DFT results

Calculations on OOH adsorbed on Rh(111) precovered with 3.0 PF3 per nm² (1.01 nm² cell) with rev-vdW-DF2 (remark: an adsorbed state may be short-lived) yield a Bader charge on the adsorbate (net) of -0.54 e, a work function change upon adsorption, ΔΦ of -0.05 eV and a maximum harmonic vibrational wavenumber of the adsorbate of 3584 1/cm.

Calculations on PH3/Cl-covered GaN(0001), 3 Cl per 4 top Ga (adsorbed without dissociation, 0.95/nm²) with r²SCAN+rVV10 (remark: the slab has an unscreened polarization field; at best metastable, as a reacted form is lower in r2SCAN+rVV10; a bond of the surface opens) yield a Bader charge on the adsorbate (net, positive for electron loss) of 0.27 e and an adsorption-induced change in vacuum level, ΔE_vac of -0.31 eV.

With rev-vdW-DF2, we obtain for CH3O* on N(CH3)2-precovered Mo(110), 4.5 N(CH3)2 nm⁻² (lateral cell area: 1.12 nm²) (remark: the layer rearranges into a higher form than its reference, and a lower one may exist) a Bader charge on the adsorbate (net) of -0.65 e, a work function change upon adsorption, ΔΦ of -0.14 eV and a maximum harmonic vibrational wavenumber of the adsorbate of 2980 1/cm.

With rev-vdW-DF2, we obtain for Ru(cymene)(tmm) adsorbed on Ru(0001) precovered with 1.9 tmm per nm² (1.59 nm² cell, cymene: p-cymene, tmm: trimethylenemethane) a Bader charge on the adsorbate (net) of -0.05 e, a work function change upon adsorption, ΔΦ of -0.20 eV and a maximum harmonic vibrational wavenumber of the adsorbate of 3117 1/cm.

Calculations on CH2C(C)O* on Al/Cu-terminated η2-CuAl(001), Miller indices in the b < c < a setting with rev-vdW-DF2 yield a Bader charge on the adsorbate (net) of -2.39 e, a Δφ on adsorption at 1.23 nm² per adsorbate of 0.26 eV and a maximum harmonic vibrational wavenumber of the adsorbate of 3086 1/cm.

With rev-vdW-DF2, we obtain for CH3CH2CH2 adsorbed on Si-terminated Mo5Si3(110) a Bader charge on the adsorbate (net) of -0.39 e, a Δφ on adsorption at 1.01 nm² per adsorbate of -0.34 eV and a maximum harmonic vibrational wavenumber of the adsorbate of 3005 1/cm.

Calculations on H2 adsorbed on Ir(211) precovered with 2.2 (EtCp) per nm² (1.82 nm² cell) with rev-vdW-DF2 yield a Bader charge on the adsorbate (net) of 0.00 e, a work function change upon adsorption, ΔΦ of -0.01 eV and a maximum harmonic vibrational wavenumber of the adsorbate of 4272 1/cm.

With rev-vdW-DF2, we obtain for N(CH3)2 adsorbed on Si-terminated tetragonal MoSi2(112) precovered with 1.2 N(CH3)2 per nm² (1.65 nm² cell) a Bader charge on the adsorbate (net) of -0.74 e, a work function change upon adsorption, ΔΦ of -0.15 eV and a maximum harmonic vibrational wavenumber of the adsorbate of 3002 1/cm.

With r²SCAN+rVV10, we obtain for C2H4 adsorbed on the fluorinated m-ZrO2(-111) surface with a surface F density of 18.0 nm⁻² (adsorbed without dissociation, 0.75/nm²) (remark: the surface is metastable, as it has a lower form) a Bader charge on the adsorbate (net, positive for electron loss) of 0.07 e and an adsorption-induced change in vacuum level, ΔE_vac of -0.24 eV.

Calculations on BOC(CH3)(CHC(CH3)(O)) adsorbed on the Pt(111) surface with rev-vdW-DF2 yield a Bader charge on the adsorbate (net) of 0.43 e, a Δφ on adsorption at 1.29 nm² per adsorbate of -0.92 eV and a maximum harmonic vibrational wavenumber of the adsorbate of 3062 1/cm.

Calculations on AlEt3 adsorbed on bare Cu(100) (coverage 0.99 per nm², intact) with r²SCAN+rVV10 yield a Bader charge on the adsorbate (net, positive for electron loss) of 0.12 e and an adsorption-induced work function change of -0.60 eV.

With r²SCAN+rVV10, we obtain for acetic acid adsorbed on fluorinated MgO(111), with 13.1 bridging F per nm² (coverage 1.09 per nm², intact) a Bader charge on the adsorbate (net, positive for electron loss) of 0.01 e and an adsorption-induced change in vacuum level, ΔE_vac of -0.07 eV.

With r²SCAN+rVV10, we obtain for AlEt3 adsorbed on bare β-Si3N4(0001) (adsorbed without dissociation, 0.67/nm²) (remark: the surface is metastable, as it has a lower form; at best metastable, as a reacted form is lower in r2SCAN+rVV10) a Bader charge on the adsorbate (net, positive for electron loss) of 0.15 e and an adsorption-induced change in vacuum level, ΔE_vac of -1.10 eV.

With rev-vdW-DF2, we obtain for AlI3 adsorbed on Al/Co-terminated CoAl(110) precovered with 3.3 CH2CHCH2 per nm² (0.91 nm² cell) a Bader charge on the adsorbate (net) of -0.05 e, a work function change upon adsorption, ΔΦ of 1.08 eV and a maximum harmonic vibrational wavenumber of the adsorbate of 320 1/cm.

Calculations on CH3C(CH3)CH3 on the Al/Ru-terminated (110) surface of RuAl with rev-vdW-DF2 (remark: some starts fell apart, so it may be short-lived) yield a Bader charge on the adsorbate (net) of -0.18 e, a Δφ on adsorption at 1.01 nm² per adsorbate of -0.84 eV and a maximum harmonic vibrational wavenumber of the adsorbate of 3033 1/cm.

With r²SCAN+rVV10, we obtain for SiHMe3 adsorbed on bare wurtzite ZnO(10-10) (adsorbed without dissociation, 0.75/nm²) (remark: at best metastable, as a reacted form is lower in r2SCAN+rVV10) a Bader charge on the adsorbate (net, positive for electron loss) of 0.10 e and an adsorption-induced change in vacuum level, ΔE_vac of -0.72 eV.

Calculations on SiH3N(CH3)2 adsorbate on the Co/Si-terminated CoSi(100) surface carrying 1.9 C2H5C5H4 per nm² (lateral cell area: 1.56 nm²) with rev-vdW-DF2 (remark: an adsorbed state may be short-lived; it may split as it lands) yield a Bader charge on the adsorbate (net) of -0.22 e, a work function change upon adsorption, ΔΦ of -0.20 eV and a maximum harmonic vibrational wavenumber of the adsorbate of 3053 1/cm.

With r²SCAN+rVV10, we obtain for RuCp2 adsorbed on InP(100)-(2×2), ending in P dimers with one H each (adsorbed without dissociation, 0.72/nm²) a Bader charge on the adsorbate (net, positive for electron loss) of -0.02 e and an adsorption-induced change in vacuum level, ΔE_vac of -0.30 eV.

With rev-vdW-DF2, we obtain for SiH on the Si/Ti-terminated (0001) surface of Ti5Si3 (remark: the program warned about an electronic state) a Bader charge on the adsorbate (net) of -0.73 e, a Δφ on adsorption at 1.44 nm² per adsorbate of 0.08 eV and a maximum harmonic vibrational wavenumber of the adsorbate of 1745 1/cm.

With r²SCAN+rVV10, we obtain for ZrCp(NMe2)3 adsorbed on W(110), with half a layer of O in threefold hollows (2×1) (coverage 0.88 per nm², intact) (remark: at best metastable, as a reacted form is lower in r2SCAN+rVV10) a Bader charge on the adsorbate (net, positive for electron loss) of 0.23 e and an adsorption-induced work function change of -1.59 eV.

Calculations on N2H4 on Ge(100)-(2×1) with each dimer atom capped by a single Cl (adsorbed without dissociation, 0.78/nm²) with r²SCAN+rVV10 yield a Bader charge on the adsorbate (net, positive for electron loss) of 0.25 e and an adsorption-induced change in vacuum level, ΔE_vac of -0.43 eV.

Calculations on Hf(HF)(NH)F adsorbed on Hf/N-terminated HfN(100) with rev-vdW-DF2 (remark: some starts fell apart, so it may be short-lived) yield a Bader charge on the adsorbate (net) of -0.58 e, a Δφ on adsorption at 1.03 nm² per adsorbate of 0.36 eV and a maximum harmonic vibrational wavenumber of the adsorbate of 3442 1/cm.

With r²SCAN+rVV10, we obtain for GaCl3 adsorbed on bare monoclinic HfO2(-111) (coverage 0.76 per nm², intact) a Bader charge on the adsorbate (net, positive for electron loss) of -0.09 e and an adsorption-induced change in vacuum level, ΔE_vac of 0.65 eV.

Calculations on Me-amd adsorbed on Al/Cu-terminated θ-CuAl2(101) (Me-amd: N,N'-dimethylacetamidinate) with rev-vdW-DF2 yield a Bader charge on the adsorbate (net) of -0.94 e, a Δφ on adsorption at 1.41 nm² per adsorbate of -0.96 eV and a maximum harmonic vibrational wavenumber of the adsorbate of 3096 1/cm.

With rev-vdW-DF2, we obtain for atomic F adsorbed on Ru/Si-terminated CsCl-type RuSi(110) precovered with 4.1 F per nm² (lateral cell area: 0.97 nm²) a Bader charge on the adsorbate (net) of -0.84 e, a work function change upon adsorption, ΔΦ of 0.21 eV and a maximum harmonic vibrational wavenumber of the adsorbate of 612 1/cm.

Calculations on SiH3CH3 on CH3-covered C54 TiSi2(111) (Si-terminated, initially 10.3 CH3/nm²) (lateral cell area: 1.36 nm²) with rev-vdW-DF2 (remark: the surface itself rearranges; the layer rearranges into a lower form than its reference; the layer has a lower arrangement that the search missed; may include a further rebuilding of the surface) yield a Bader charge on the adsorbate (net) of 0.00 e, a work function change upon adsorption, ΔΦ of -0.02 eV and a maximum harmonic vibrational wavenumber of the adsorbate of 3025 1/cm.

Calculations on CH3N(CH3)CH2CH on the Co/Si-terminated (110) surface of CoSi2 with rev-vdW-DF2 yield a Bader charge on the adsorbate (net) of -1.13 e, a Δφ on adsorption at 1.21 nm² per adsorbate of -0.92 eV and a maximum harmonic vibrational wavenumber of the adsorbate of 3038 1/cm.

With r²SCAN+rVV10, we obtain for Si(OEt)4 adsorbed on bare Pd(111) (adsorbed without dissociation, 0.95/nm²) a Bader charge on the adsorbate (net, positive for electron loss) of -0.02 e and an adsorption-induced work function change of -1.72 eV.

Calculations on AlHCp adsorbed on Al-terminated NiAl(100) with rev-vdW-DF2 (remark: an adsorbate's ring lies on the surface, and has nearly left its metal) yield a Bader charge on the adsorbate (net) of -3.06 e, a Δφ on adsorption at 1.0 nm² per adsorbate of -0.07 eV and a maximum harmonic vibrational wavenumber of the adsorbate of 2950 1/cm.

With rev-vdW-DF2, we obtain for TiF4 adsorbed on Al-terminated γ-TiAl(110) precovered with 6.6 C2H5 per nm² (lateral cell area: 1.37 nm²) (remark: the surface itself rearranges; the layer rearranges into a higher form than its reference, and a lower one may exist; may include a further rebuilding of the surface) a Bader charge on the adsorbate (net) of -1.48 e, a work function change upon adsorption, ΔΦ of 0.09 eV and a maximum harmonic vibrational wavenumber of the adsorbate of 599 1/cm.

With rev-vdW-DF2, we obtain for SiCl4/RhSi(011) (MnP-type, b < a < c setting, Si-terminated) with 20.2 Rh/nm² preadsorbed (lateral cell area: 1.58 nm²) a Bader charge on the adsorbate (net) of 0.02 e, a work function change upon adsorption, ΔΦ of -0.54 eV and a maximum harmonic vibrational wavenumber of the adsorbate of 596 1/cm.

Calculations on SiH3 on PtSi(011) (axes b < a < c), Si termination, precovered with 6.3 Cl per nm² (lateral cell area: 1.58 nm²) with rev-vdW-DF2 (remark: the surface itself rearranges) yield a Bader charge on the adsorbate (net) of 0.39 e, a work function change upon adsorption, ΔΦ of -0.03 eV and a maximum harmonic vibrational wavenumber of the adsorbate of 2207 1/cm.